Calculated properties

- Bi2O2Se in I4/mmm, -2.4% uniaxial strain along [100], other dimensions held: TASK calculated energy gap 1.5 eV